Simulation summary

Task: estimate the hybrid DFT (HSE06) result for Mg3AuAg2(101) (No. 123) (9.3 Å thick layer).
Answer: theoretical E_gap 0.0 eV